Calculated properties

r2SCAN ΔSCF on r2SCAN+rVV10 geometries run on bare W(110), F atom (in F4Mo; bonded to Mo, and to W of the surface; one of 3 alike) of reacted MoF6 (split into F4Mo (on W) and 2 × F (on W)), coverage 0.88 per nm² (remark: its lab check passed, but had no case like this; other products may be lower) finished: F 1s core-electron binding energy (CEBE) from EF on a scale anchored to one measured line = 684.43 eV
RPBE ΔSCF on r2SCAN+rVV10 geometries run on pristine molybdenum (110) substrate, F atom (bonded to N; one of 3 alike) of intact adsorbed NF3, areal coverage of 0.89 per square nanometer (remark: its lab check passed, but had no case like this; at best metastable, as a reacted form is lower) finished: F 1s core-electron binding energy (CEBE) from EF on a scale anchored to one measured line = 685.93 eV
PBEsol ΔSCF on r2SCAN+rVV10 geometries run on hydroxylated m-HfO2(-111) slab with 2.3 singly coordinated and 2.3 bridge-bonded OH groups per nm² of surface, F atom (in F5Mo; bonded to Mo; one of 2 alike) of the adsorbed product of the step O-H* + MoF6 → O-MoF5* + HF, areal coverage of 0.76 per square nanometer (remark: its lab check passed, but had no case like this; the product may have lower forms) finished: F 1s XPS binding energy referred to the vacuum level of the surface before adsorption and calibrated to a single measured peak = 689.80 eV
r2SCAN ΔSCF on r2SCAN+rVV10 geometries run on clean α-Al2O3(0001), F atom (bonded to C; F-C 1.33 Å; one of 3 alike) of intact adsorbed hexafluorobutadiene, areal coverage of 0.73 per square nanometer (remark: its lab check passed, but had no case like this) finished: F 1s XPS binding energy referred to the vacuum level of the surface before adsorption and calibrated to a single measured peak = 692.30 eV
r2SCAN ΔSCF on r2SCAN+rVV10 geometries run on hydroxylated monoclinic ZrO2(-111), with 4.5 bridging OH per nm², F atom (in C2F3O2; bonded to C, and to Zr of the surface) of reacted CF3COOH (split into C2F3O2 (on Zr) and H (on O)), coverage 0.75 per nm² (remark: its lab check passed, but had no case like this; other products may be lower) finished: F 1s XPS binding energy referred to the vacuum level of the surface before adsorption and calibrated to a single measured peak = 693.15 eV
HSE06 ΔSCF on r2SCAN+rVV10 geometries run on (0001) surface of β-Si3N4 with NH2 and NH coverages of 6.0 and 6.0 nm⁻², F atom (in F5Mo; bonded to Mo; F-Mo 1.90 Å; one of 4 alike) of the adsorbed product of the step N-H* + MoF6 → N-MoF5* + HF, areal coverage of 0.67 per square nanometer (remark: its lab check passed, but had no case like this; the product may have lower forms) finished: F 1s XPS binding energy referred to the vacuum level of the surface before adsorption and calibrated to a single measured peak = 687.85 eV
HSE06 ΔSCF on r2SCAN+rVV10 geometries run on amorphous Si2N2O with 1.7 NH2, 3.4 OH and 3.4 NH per nm², F atom (in C5HF6O2, which has no bond to the surface; bonded to C; one of 6 alike) of reacted hexafluoroacetylacetone (enol) (split into C5HF6O2 (with no bond to the surface) and H (on N)), coverage 0.85 per nm² (remark: its lab check passed, but had no case like this; one small patch, and a learned potential made the glass; the surface is metastable, as it has a lower form; other products may be lower) finished: F 1s XPS binding energy referred to the vacuum level of the surface before adsorption and calibrated to a single measured peak = 692.56 eV
PBEsol ΔSCF on r2SCAN+rVV10 geometries run on non-crystalline SiO2 carrying 4.1 Si-CH3 terminations per nm² of surface, F atom (bonded to Si of the surface) of reacted F2 (split into F (on Si) and CH3F (with CH3 from the slab, with no bond to the surface)), areal coverage of 0.69 per square nanometer (remark: its lab check passed, but had no case like this; one small patch, and a learned potential made the glass; other products may be lower) finished: F 1s XPS binding energy referred to the vacuum level of the surface before adsorption and calibrated to a single measured peak = 691.60 eV
PBEsol ΔSCF on r2SCAN+rVV10 geometries run on p(2×2)-O/Ir(111) (0.25 ML, fcc hollow), F atom (bonded to N; one of 3 alike) of intact adsorbed NF3, areal coverage of 0.98 per square nanometer (remark: its lab check passed, but had no case like this; at best metastable, as a reacted form is lower) finished: F 1s core-electron binding energy (CEBE) from EF on a scale anchored to one measured line = 685.84 eV
r2SCAN ΔSCF on r2SCAN+rVV10 geometries run on hydrogen-passivated Si0.5Ge0.5(100)-2×1 surface (one H on each dimer atom), F atom (in C4F6; bonded to C; F-C 1.37 Å; one of 3 alike) of reacted hexafluorobutadiene (inserted into a surface Ge-Si bond), areal coverage of 0.82 per square nanometer (remark: its lab check passed, but had no case like this; one random arrangement of the alloy; other products may be lower) finished: F 1s XPS binding energy referred to the vacuum level of the surface before adsorption and calibrated to a single measured peak = 691.37 eV
PBEsol ΔSCF on r2SCAN+rVV10 geometries run on Si(100)-(2×1) with one OH and one H coadsorbed on each dimer in a non-alternating arrangement along the row, F atom (in C2HF3O2; bonded to C; one of 3 alike) of reacted CF3COOH (inserted into a surface Si-Si bond), areal coverage of 0.85 per square nanometer (remark: other products may be lower) finished: F 1s XPS binding energy referred to the vacuum level of the surface before adsorption and calibrated to a single measured peak = 692.54 eV
PBEsol ΔSCF on r2SCAN+rVV10 geometries run on Ru(0001) with one fcc-bound H atom per top-layer Ru atom, F atom (in C4HF6; bonded to C; F-C 1.31 Å; one of 2 alike) of reacted hexafluorobutadiene (turned into C4HF6 (with H from the slab, on Ru)), areal coverage of 0.99 per square nanometer (remark: its lab check passed, but had no case like this; other products may be lower) finished: F 1s core-electron binding energy (CEBE) from EF on a scale anchored to one measured line = 687.60 eV
HSE06 ΔSCF on r2SCAN+rVV10 geometries run on fluorinated anatase TiO2(101), with 5.2 terminal F and 5.2 bridging F per nm², surface F atom (bonded to 2 Ti; 1.1 Å below the surface's top heavy atom; one of 6 alike) (remark: its lab check passed, but had no case like this) finished: F 1s photoelectron peak position on a vacuum-referenced binding-energy scale calibrated with one experimental line = 692.09 eV
RPBE ΔSCF on r2SCAN+rVV10 geometries run on clean TiN(100), F atom (in C4F6; bonded to C, and to Ti of the surface; one of 2 alike) of reacted octafluorocyclobutane (split into C4F6 (on Ti) and 2 × F (on Ti)), areal coverage of 0.86 per square nanometer (remark: its lab check passed, but had no case like this; other products may be lower) finished: F 1s core-electron binding energy (CEBE) from EF on a scale anchored to one measured line = 688.32 eV
HSE06 ΔSCF on r2SCAN+rVV10 geometries run on H-terminated 4H-SiC(0001) (one H per surface Si), F atom (in HF, which has no bond to the surface; bonded to H; donating an H bond to F) of reacted XeF2 (split into Xe (with no bond to the surface), HF (with H from the slab, with no bond to the surface) and F (on Si)), areal coverage of 1.02 per square nanometer (remark: its lab check passed, but had no case like this; other products may be lower) finished: F 1s XPS binding energy referred to the vacuum level of the surface before adsorption and calibrated to a single measured peak = 691.42 eV
r2SCAN ΔSCF on r2SCAN+rVV10 geometries run on InGaZnO4 (amorphous, 6.9 surface OH per nm²), F atom (in C5HF6O2; bonded to C; one of 6 alike) of reacted hexafluoroacetylacetone (enol) (split into C5HF6O2 (on Ga) and H (on O)), areal coverage of 0.86 per square nanometer (remark: its lab check passed, but had no case like this; one small patch, and a learned potential made the glass; the surface is metastable, as it has a lower form; other products may be lower) finished: F 1s XPS binding energy referred to the vacuum level of the surface before adsorption and calibrated to a single measured peak = 693.47 eV